With HSE12s, we obtain for a (100) thin film of Sc5SiSe4 (slab thickness ca. 9 Å, Miller indices {310} referred to the underlying cubic lattice) a N(E) within ~0.2 eV of E_F of 0.387 states/eV per atom.
Calculations on a sheet of HfTaSe2Te2 in Cm (2 layers) with r2SCAN meta-GGA yield a calculated band gap of 0.0 eV.
With GGA-PBEsol, we obtain for Ga3AlP4 in P-1 a calculated widest DOS gap near the Fermi level E_F of 0.590 eV and a calculated E_gap (HOMO-LUMO) of 0.590 eV.
With N12, we obtain for a neutral vacancy on the F sublattice (next to 2 Ca) in Rb2CaAgF6 in P4/mmm (30-atom supercell, referenced to the pure elements) (remark: doubtful: it includes the strain energy of another functional's geometry) a defect formation energy of 2.6 eV.
Calculations on Al substituting for Cd (3-fold site) in Cd3Tl2Sb3 in P-1 (1 in 12) with r2SCAN meta-GGA yield a lattice parameter a of 4.981 Å, a b of 9.045 Å, a length of lattice vector c of 11.89 Å, an average nearest-neighbor distance at the 3-coordinate dopant site of 2.772 Å and a relative variation of the volume per atom of -0.592 %.
With r2SCAN meta-GGA, we obtain for a (101)-oriented CaCo2Sb2 surface in I4/mmm (11.8 Å slab) a net spin moment of 0.6 μB/atom.
With HSEsol, we obtain for a (010)-oriented In4Sn5 surface in C2/m (4.8 Å slab) (remark: doubtful: it includes the strain energy of another functional's geometry) a specific surface energy of 0.5 J/m².
Calculations on Sr2Pt6BP in R-3m with r2SCAN meta-GGA yield a lattice parameter a of 5.937 Å and a length of lattice vector c of 17.60 Å.
With GGA-PBEsol, we obtain for NbTa8 in I4/mmm a N(E) within ~0.4 eV of E_F of 1.336 states/eV per atom.
With GGA-PBEsol, we obtain for a S-for-O substitution in anti-K2NiF4-type Ca4Bi2O (substituted fraction x = 1/5) an energy of substitution of 2.3 eV.
Calculations on Ba2MgH6 in P-3m1 with r2SCAN+D3(BJ) yield a volume per atom of 14 A^3/atom.
With r2SCAN+rVV10, we obtain for a (110)-oriented Ru2Co3 surface in Immm (8.4 Å slab) a calculated band gap of 0.0 eV.
With HSE06 hybrid DFT, we obtain for a Mn-for-Fe substitution in YFeC in P4_2/mmc (substituted fraction x = 1/8) a N(E) within ~0.4 eV of E_F of 0.269 states/eV per atom, a spin polarization near E_F of -0.63 %, a total magnetic moment per cell of 23.75 μB and a maximum local spin moment of 3.625 μB.
With WC, we obtain for the (010) surface of SrZnSn2 in P21/m (4.5 Å film) (remark: doubtful: the reference from which the result counts may be unsound) a specific surface energy of 0.7 J/m².
With HISS, we obtain for TiWCo3Al3 in P-4m2 a N(E) within ~0.4 eV of E_F of 0.224 states/eV per atom, a spin polarization near E_F of -16.67 % and a maximum local spin moment of 2.219 μB.
Calculations on Sc4AsSe3 in I4/mmm with r2SCAN meta-GGA yield a formation energy from the elements of -1.8 eV/atom.
Calculations on a Ni-for-Co substitution in LaCo in R-3m (substituted fraction x = 1/14) with HSE06 hybrid DFT yield an energy of substitution of -1.1 eV.
With PET-OMat-S (machine-learned potential), we obtain for a neutral vacancy on the Ba sublattice in NaBaAgSnS4 in I-4 (32-atom supercell, referenced to the pure elements) a defect formation energy of 5.4 eV.
Calculations on the (010) surface of SrO2 in Immm (10.9 Å film) with TASK yield an IP of 3.5 eV.
Calculations on a B-for-N substitution in Nb2CN in Cmc2_1 (substituted fraction x = 1/8) with PET-OMat-S (machine-learned potential) yield an energy of substitution of 3.5 eV.
Calculations on a neutral vacancy on the Li sublattice in RbLiCdS2 in I-4m2 (25-atom supercell, referenced to the pure elements) with r2SCAN meta-GGA yield a defect formation energy of 3.3 eV.
Calculations on Pb substituting for Se (site 2 of 3) in HfSe3 in P21/m (1 in 24) with PET-OMat-S (machine-learned potential) (remark: doubtful: it includes the strain energy of another functional's geometry) yield an energy of substitution of 0.1 eV.
With r2SCAN meta-GGA, we obtain for a (001)-oriented Ta3Ga2N surface in P4_132 (7.0 Å slab) a mean distance to the closest neighbouring atom of 2.258 Å, a film thickness t from the outermost nuclear positions of 6.238 Å and a closest atom–atom distance of 1.956 Å.
With HSE06 hybrid DFT, we obtain for a neutral vacancy on the Co sublattice in Co2PtNiAl4 in R-3m (32 atoms/cell) a N(E) within ~0.4 eV of E_F of 0.227 states/eV per atom, a spin polarization near E_F of 12.32 %, a total magnetic moment per cell of 9.548 μB and a maximum local spin moment of 1.560 μB.